Calculated properties

At the RPBE level, the cadmium telluride CdTe in #216 (in biaxial tension in (111), equal strains in the plane, free along its normal) (remark: not checked against measurements; in r2SCAN an instability sets in before the peak) shows a biaxial σ<sub>ideal</sub> (true stress, first peak) of 4.76 GPa and a biaxial engineering strain at peak stress of 18 %.